Computed values

Calculations on a neutral silver vacancy (V_Ag) (5-fold site) in tetragonal Sr₂Ag₃InGa₄ [P4̄m2, tetragonal] (supercell size: 30 atoms) with rev-vdW-DF2 yield a DOS near EF (about ±0.4 eV) of 0.483 states/eV per atom. Calculations on gallium substituting for mercury (Ga_Hg) in orthorhombic EuHgSnS₄ [Ama2, orthorhombic] (1/4 substitution) with HSE06 hybrid DFT yield a DOS near EF (about ±0.4 eV) of 0.025 states/eV per atom, a spin polarization P close to the Fermi level of -0.74 %, a total spin moment ms of the cell of 27 μ_B and a highest spin moment of any atom of 6.955 μ_B. Calculations on a neutral yttrium-on-magnesium antisite defect (Y_Mg) in trigonal Mg₃Y₃PtCuZn [P3, trigonal] (supercell size: 27 atoms) with r2SCAN meta-GGA yield a DOS near EF (about ±0.4 eV) of 0.727 states/eV per atom. With optB88-vdW, we obtain for carbon substituting for nitrogen (C_N) in trigonal HfMoN [P3m1, trigonal] (1/9 substitution) a DOS near EF (about ±0.4 eV) of 0.363 states/eV per atom. With GGA-PBEsol, we obtain for silver substituting for palladium (Ag_Pd) (13-fold site) in tetragonal Pd₃Ge [I4/mcm, tetragonal] (1/24 substitution) a DOS near EF (about ±0.4 eV) of 0.289 states/eV per atom. Calculations on hollandite KCr₄O₈ with OFR2 yield a DOS near EF (about ±0.4 eV) of 0.315 states/eV per atom, a spin polarization P close to the Fermi level of 100 % and a highest spin moment of any atom of 2.286 μ_B. Calculations on a neutral native manganese interstitial (Mnᵢ) in tetragonal MnAu₄Al₂ [I4/mmm, tetragonal] (supercell size: 28 atoms) with HSE12s yield a DOS near EF (about ±0.4 eV) of 0.259 states/eV per atom, a spin polarization P close to the Fermi level of -2.77 %, a total spin moment ms of the cell of 4.807 μ_B and a highest spin moment of any atom of 4.603 μ_B. With r2SCAN meta-GGA, we obtain for Ti substituting for Zr (site 2 of 3) in Zr2S3 [P-31c] (1 in 16) a DOS near EF (about ±0.4 eV) of 0.442 states/eV per atom. With vdW-DF2, we obtain for Mn substituting for Co in Co2AlSi2 [P-3m1] (1 in 12) a DOS near EF (about ±0.4 eV) of 0.507 states/eV per atom. Calculations on a neutral lead-on-lithium antisite defect (Pb_Li) in CsCl-type LiPb (supercell size: 32 atoms) with vdW-DF yield a DOS near EF (about ±0.4 eV) of 0.372 states/eV per atom. Calculations on zirconium substituting for copper (Zr_Cu) in L12 PtCu₃ (1/24 substitution) with r2SCAN+SOC yield a DOS near EF (about ±0.4 eV) of 0.323 states/eV per atom. With r2SCAN meta-GGA, we obtain for Au substituting for Fe (site 1 of 3) in FeGa [R-3m] (1 in 13) a DOS near EF (about ±0.4 eV) of 0.447 states/eV per atom, a spin polarization P close to the Fermi level of -54.46 %, a total spin moment ms of the cell of 28.22 μ_B and a highest spin moment of any atom of 2.690 μ_B. Calculations on tetragonal TiTaAl₄ [I4̄m2, tetragonal] with HISS yield a DOS near EF (about ±0.4 eV) of 0.360 states/eV per atom. Calculations on rutile IrO₂ with DFT-LDA yield a DOS near EF (about ±0.4 eV) of 0.470 states/eV per atom. Calculations on BaCaIr2N2 [P-4m2] with r2SCAN meta-GGA yield a DOS near EF (about ±0.4 eV) of 0.296 states/eV per atom. Calculations on nickel substituting for copper (Ni_Cu) in tetragonal Ti₄Rh₅Cu [P4/mmm, tetragonal] (1/4 substitution) with GGA-PBEsol yield a DOS near EF (about ±0.4 eV) of 0.914 states/eV per atom. Calculations on a neutral titanium-on-niobium antisite defect (Ti_Nb) (site 2 of 2) in tetragonal TiNb [I4/mmm, tetragonal] (supercell size: 32 atoms) with MS-PBEl yield a DOS near EF (about ±0.4 eV) of 1.581 states/eV per atom. Calculations on arsenic substituting for selenium (As_Se) (site 2 of 2) in monoclinic NbSe₂ [Cm, monoclinic] (1/24 substitution) with r2SCAN+D3(BJ) (remark: doubtful: the cells may differ in a second way, such as a distortion that only some of them made, so their differences needn't come from the stated change) yield a DOS near EF (about ±0.4 eV) of 0.625 states/eV per atom. Calculations on rhodium at a substitutional site (Rh_Ge) in Ge-I (1/32 substitution) with GGA-PBEsol yield a DOS near EF (about ±0.4 eV) of 0.163 states/eV per atom. Calculations on a neutral titanium-on-copper antisite defect (Ti_Cu) in tetragonal Ti₆CuZn [P4/mmm, tetragonal] (supercell size: 32 atoms) with MS0 yield a DOS near EF (about ±0.4 eV) of 1.221 states/eV per atom. With HSE06 hybrid DFT, we obtain for a neutral native platinum interstitial (Ptᵢ) in tetragonal La₂ScPt₃Si₄ [P4̄m2, tetragonal] (supercell size: 30 atoms) a DOS near EF (about ±0.4 eV) of 0.319 states/eV per atom. With optPBE-vdW, we obtain for orthorhombic Y₈O₃N [C222, orthorhombic] a DOS near EF (about ±0.4 eV) of 0.697 states/eV per atom. With r2SCAN meta-GGA, we obtain for platinum substituting for palladium (Pt_Pd) (site 2 of 2) in orthorhombic NaPd₃Ge₂ [Imma, orthorhombic] (1/18 substitution) a DOS near EF (about ±0.4 eV) of 0.236 states/eV per atom. Calculations on a neutral Ni-on-Ge antisite (site 2 of 4) in Pt3Ni5Ge5Si3 [Cm] (32-atom cell) with GGA-PBEsol (remark: doubtful: the average over energy may be far from the value at the Fermi level itself, and can even change the other way) yield a DOS near EF (about ±0.4 eV) of 0.436 states/eV per atom. With HSE06 hybrid DFT, we obtain for Nb substituting for Ta in Ti2TaSb [P42/mmc] (1 in 8) a DOS near EF (about ±0.4 eV) of 1.025 states/eV per atom. With GGA-PBEsol, we obtain for germanium substituting for indium (Ge_In) (site 2 of 2) in rhombohedral BaIrIn₂ [R3m, rhombohedral] (1/16 substitution) a DOS near EF (about ±0.4 eV) of 0.545 states/eV per atom. With GGA-PBEsol, we obtain for a neutral magnesium-on-barium antisite defect (Mg_Ba) in rhombohedral BaMg₂Ag₄Zn [R3̄m, rhombohedral] (supercell size: 32 atoms) a DOS near EF (about ±0.4 eV) of 0.402 states/eV per atom. With optB88-vdW, we obtain for lead substituting for antimony (Pb_Sb) in rhombohedral Y₈GaSb₃Te₄ [R3̄m, rhombohedral] (1/6 substitution) a DOS near EF (about ±0.4 eV) of 0.309 states/eV per atom. Calculations on tetragonal Rh₂NiInC [P4/mmm, tetragonal] with HSE06 hybrid DFT (remark: doubtful: the average over energy may be far from the value at the Fermi level itself, and can even change the other way) yield a DOS near EF (about ±0.4 eV) of 0.301 states/eV per atom. Calculations on titanium substituting for vanadium (Ti_V) (8-fold site) in tetragonal V₅B₂C [I4/mcm, tetragonal] (doped with 10% titanium) with HSE06 hybrid DFT yield a DOS near EF (about ±0.4 eV) of 0.359 states/eV per atom. With r2SCAN meta-GGA, we obtain for a neutral lanthanum vacancy (V_La) (next to 4 Cu and 3 Ir) in orthorhombic La₄Ir₃Cu [Pmm2, orthorhombic] (supercell size: 32 atoms) a DOS near EF (about ±0.4 eV) of 0.485 states/eV per atom. With GGA-PBEsol, we obtain for lead substituting for aluminum (Pb_Al) in 211 MAX phase Ti₂AlC (doped with 12.5% lead) a DOS near EF (about ±0.4 eV) of 0.366 states/eV per atom.